Formula & Case & Theory & Remark & Core-level Cu 2p3/2 binding-energy shift (relative to the substrate's own line) [eV] \\
\hline
clean (111)-oriented Cu2O surface & surface Cu atom (bonded to O, and to Br of the adsorbate; 0.6 Å below the adsorbate-free surface's top heavy atom) beside reacted HBr (split into Br (on Cu) and H (on O)), coverage 0.81 × 10¹⁴ cm⁻² & HSE06 ΔSCF on r2SCAN+rVV10 geometries & its lab check passed, but had no case like this; another termination may be more stable; the surface is metastable, as it has a lower form; includes a rearrangement of the slab; other products may be lower; less sure for a transition metal in a compound & 0.20 \\